DFT results

Calculations on Nb on Ga's site in wurtzite GaN [P63mc] (in its lowest form at each charge) with HSEsol (remark: not checked against measurements) yield a charge-state +1 relaxation volume, Fermi level pinned to the valence band edge of 5.8 Å³, a relaxation volume for q = +1, EF at the CBM of 11.6 Å³, a strain derivative of the defect formation energy, dE_f/dε, for biaxial tension in the (001) plane, q = +1, EF at the VBM of -190 meV/%, a strain derivative of the defect formation energy for uniaxial stress along [100] (tensile strain positive), charge state +1, EF at the VBM, minimum over defect orientations of -68 meV/% and a max. dE_f/dε over orientations (uniaxial stress ∥ [100], tensile ε > 0, q = +1, EF = E_VBM) of -55 meV/%.